triclinic C12H10Cl2ZnN2O4 (P-1, No. 2) (under uniaxial strain of +3% in the [100] direction) was studied in r2SCAN+D3(BJ), where its E_strained − E_unstrained equals 0.814 meV/atom and its uniaxial tensile stress (negative in compression) equals 0.806 GPa.

Within DFT-PBEsol, V2AgO6 (P-1) (at 6 GPa) is found to have a maximum first-shell bond length around oxygen of 2.030 Å and a relative change in volume ΔV/V0 of -18.41 %.